Q: What does r2SCAN+rVV10 give for glassy In–As–S (7 at.% In, 23 at.% As and 70 at.% S) (remark: a learned potential made the glass)?
A: The mass density is 2.99 g cm⁻³.

Q: What does r²SCAN give for amorphous Fe66Co24B10 (remark: a learned potential made the glass)?
A: The mass density is 7.75 g cm⁻³.

Q: What does r2SCAN+rVV10 give for glassy Si-Mg-O-N (cation ratio Si:Mg = 65:35, N/(N+O) = 0.56) (remark: a learned potential made the glass)?
A: The mass density is 2.897 g cm⁻³, the Young's modulus E is 169.504 GPa, the mean number of nearest neighbours around a cation is 4.227, the mean bond length is 1.851 Å and the formation energy per atom is -1.916 eV atom⁻¹.

Q: What does r2SCAN+rVV10 give for glassy Ge–As–Te (32 at.% Ge, 38 at.% As and 30 at.% Te) (remark: a learned potential made the glass)?
A: The mass density is 5.224 g cm⁻³, the Young's modulus E is 32.302 GPa, the average number of nearest neighbors per atom is 3.033, the mean bond length is 2.566 Å and the formation energy per atom is 0.086 eV atom⁻¹.

Task: estimate the r²SCAN result for melt-quenched amorphous Ni–Cu–Al–B (56 at.% Ni, 22 at.% Cu, 5 at.% Al and 17 at.% B) (remark: a learned potential made the glass).
Answer: mass density 8.156 g cm⁻³, average number of nearest neighbors per atom 11.897, mean bond length 2.417 Å and formation energy per atom -0.080 eV atom⁻¹

Task: estimate the r2SCAN+rVV10 result for glassy Ge–Si–Se–S (19 at.% Ge, 28 at.% Si, 40 at.% Se and 13 at.% S) (remark: a learned potential made the glass).
Answer: mass density 3.492 g cm⁻³, Young's modulus E 26.876 GPa, average number of nearest neighbors per atom 2.930, mean bond length 2.336 Å and formation energy per atom -0.280 eV atom⁻¹

Q: What does r2SCAN+rVV10 give for glassy TaSiOx (Ta:Si = 64:36) (remark: a learned potential made the glass)?
A: The mass density is 5.52 g cm⁻³.

Q: What does r2SCAN+rVV10 give for glassy Si-Mg-O-N (cation ratio Si:Mg = 95:5, N/(N+O) = 0.13) (remark: a learned potential made the glass; the cells have voids)?
A: The mass density is 2.44 g cm⁻³.

Q: What does a learned potential give for glassy Si-Y-O-N (cation ratio Si:Y = 95:5, N/(N+O) = 0.24)?
A: The mass density is 2.614 g cm⁻³, the atomic number density ρ0 is 74.382 atoms/nm³ and the mean cation co-ordination number is 4.094.

Task: estimate the r²SCAN result for melt-quenched amorphous Co–Ni–Si–B (32 at.% Co, 29 at.% Ni, 8 at.% Si and 31 at.% B) (remark: a learned potential made the glass).
Answer: mass density 7.570 g cm⁻³, average number of nearest neighbors per atom 11.465, mean bond length 2.326 Å and formation energy per atom -0.130 eV atom⁻¹

Q: What does r2SCAN+rVV10 give for glassy Ge–Si–Se (8 at.% Ge, 36 at.% Si and 56 at.% Se) (remark: a learned potential made the glass)?
A: The mass density is 3.460 g cm⁻³, the Young's modulus E is 22.019 GPa, the average number of nearest neighbors per atom is 2.860, the mean bond length is 2.334 Å and the formation energy per atom is -0.283 eV atom⁻¹.

Q: What does r²SCAN give for melt-quenched amorphous Fe–Co–B (67 at.% Fe, 8 at.% Co and 25 at.% B) (remark: a learned potential made the glass)?
A: The mass density is 7.346 g cm⁻³, the average number of nearest neighbors per atom is 12.055, the mean bond length is 2.438 Å and the formation energy per atom is -0.010 eV atom⁻¹.

Task: estimate the r2SCAN+rVV10 result for glassy Ge–Te (44 at.% Ge and 56 at.% Te) (remark: a learned potential made the glass).
Answer: mass density 5.46 g cm⁻³

Task: estimate the r²SCAN result for melt-quenched amorphous Zr–Cu (67 at.% Zr and 33 at.% Cu) (remark: a learned potential made the glass).
Answer: mass density 7.03 g cm⁻³

Task: estimate the r²SCAN result for melt-quenched amorphous FeP (atomic ratio Fe:P = 80:20) (remark: a learned potential made the glass).
Answer: mass density 7.11 g cm⁻³

Q: What does r2SCAN+rVV10 give for amorphous Zn75Si14Ga11 oxide (remark: a learned potential made the glass)?
A: The mass density is 4.988 g cm⁻³, the Young's modulus E is 92.037 GPa, the mean number of nearest neighbours around a cation is 4.181, the mean bond length is 1.927 Å and the formation energy per atom is -1.888 eV atom⁻¹.

Task: estimate the r2SCAN+rVV10 result for glassy BiTaWOx (Bi:Ta:W = 65:22:13) (remark: a learned potential made the glass).
Answer: mass density 8.277 g cm⁻³, Young's modulus E 52.224 GPa, mean number of nearest neighbours around a cation 5.609, mean bond length 2.194 Å and formation energy per atom -1.976 eV atom⁻¹

Task: estimate the r2SCAN+rVV10 result for glassy SiAlPOx (Si:Al:P = 54:31:15) (remark: a learned potential made the glass).
Answer: mass density 2.342 g cm⁻³, Young's modulus E 70.422 GPa, mean number of nearest neighbours around a cation 4.034, mean bond length 1.651 Å and formation energy per atom -2.923 eV atom⁻¹

Task: estimate the r²SCAN result for amorphous Co74B26 (remark: a learned potential made the glass).
Answer: mass density 8.209 g cm⁻³, average number of nearest neighbors per atom 12.065, mean bond length 2.367 Å and formation energy per atom 0.006 eV atom⁻¹

Q: What does r2SCAN+rVV10 give for amorphous Ag17Se83 (remark: a learned potential made the glass)?
A: The mass density is 5.25 g cm⁻³.

Q: What does r²SCAN give for melt-quenched amorphous Ti–Zr–Ni (47 at.% Ti, 27 at.% Zr and 26 at.% Ni) (remark: a learned potential made the glass)?
A: The mass density is 6.10 g cm⁻³.

Task: estimate the r2SCAN+rVV10 result for glassy HfBiBaTeOx (Hf:Bi:Ba:Te = 59:14:6:21) (remark: a learned potential made the glass).
Answer: mass density 7.717 g cm⁻³, Young's modulus E 86.642 GPa, mean number of nearest neighbours around a cation 5.771, mean bond length 2.159 Å and formation energy per atom -2.833 eV atom⁻¹

Q: What does r2SCAN+rVV10 give for amorphous Ta62Hf20Ba18 oxide (remark: a learned potential made the glass)?
A: The mass density is 7.395 g cm⁻³, the Young's modulus E is 83.304 GPa, the mean number of nearest neighbours around a cation is 6.134, the mean bond length is 2.195 Å and the formation energy per atom is -3.245 eV atom⁻¹.

Q: What does r2SCAN+rVV10 give for glassy Ge–Sb–Te–Se (20 at.% Ge, 22 at.% Sb, 27 at.% Te and 31 at.% Se) (remark: a learned potential made the glass)?
A: The mass density is 5.30 g cm⁻³.